Q: What does RPBE//rev-vdW-DF2 give for Ti(CH3) adsorbed on Al-terminated Al3Ti(110) precovered with 5.7 Al(CH3) per nm² (1.4 nm² cell) (remark: the same calculation in rev-vdW-DF2 missed its lab check on clean surfaces; the layer has a lower arrangement that the search missed; the search may have missed a lower arrangement of the layer)?
A: The reaction energy of formation from solid titanium, gaseous CH4 and gaseous H2 is 0.82 eV and the adsorption energy penalty vs. the clean surface (positive = weaker binding) is -0.15 eV.

Q: What does r2SCAN+rVV10//rev-vdW-DF2 give for CH3CH adsorbed on θ-CuAl2(101) (Al/Cu-terminated) (remark: the same calculation in rev-vdW-DF2 missed its lab check)?
A: The formation energy relative to CH4(g) and H2(g) is 1.84 eV.